First-principles data

optB88-vdW predicts that SrMg2SnH8 (P-3m1) has an electron effective mass of 0.38 mₑ.
DFT (PBEsol) predicts that Ge2Si (I-4m2) (+1% equibiaxial strain in (110)) has an electron effective mass of 0.26 mₑ.
revPBE predicts that GeZr2O6 (Immm) has an electron effective mass of 0.53 mₑ.
LAK predicts that LuGaO3 (P63/mmc) ([0001]–[11-20] shear strain: +2.25%) has an electron effective mass of 0.34 mₑ.
mBJ predicts that Mg4CuGaO6 (P2/m) (pressure: 8 GPa) has an electron effective mass of 0.50 mₑ.
DFT (PBEsol) gives In4Al3P3As4 (R3m) (-1% equibiaxial strain in (0001)) an electron effective mass of 0.06 mₑ.
DFT (r2SCAN) predicts that ordered GaP0.5As0.5 (Pmn21) (+2% biaxial (001) strain at constant perpendicular cell length) has an electron effective mass of 0.07 mₑ.
DFT (LDA) predicts that GaAl2P3 (P3m1) (-2.4% equibiaxial strain in (0001)) has an electron effective mass of 0.32 mₑ.
DFT (PBE) gives cubic SrF2 (Fm-3m) (+0.8% biaxial strain in the (110) plane) an electron effective mass of 0.51 mₑ.
GFN1-xTB (tight binding) predicts that Mo2SeS3 (P3m1) (+0.8% biaxial strain in the (0001) plane) (remark: doubtful: it relaxed to a cell whose proportions differ from the given one's by over 8%) has an electron effective mass of 0.79 mₑ.
revPBE gives Li2PbO2 (C2/c) an electron effective mass of 0.65 mₑ.
DFT (r2SCAN) predicts that SrAl2TiO6 (I-42m) has an electron effective mass of 1.43 mₑ.
revTPSS predicts that Y2CdSe4 (P3m1) has an electron effective mass of 0.81 mₑ.
DFT (PBE) predicts that Be2YN2Cl (P-6m2) (+1.6% biaxial (0001) strain at constant perpendicular cell length) has an electron effective mass of 1.11 mₑ.
DFT (PBE) predicts that ordered In0.75Al0.25N (Pm) (lattice fixed to that of Ga3AlN4) has an electron effective mass of 0.16 mₑ.
MS2 predicts that c-boron nitride (pressure: 3 GPa) has an electron effective mass of 0.37 mₑ.